Calculated properties

With DFT-PBE, we obtain for a 2D sheet of gallium(III) phosphide (GaP) an electron affinity of 4.16 eV.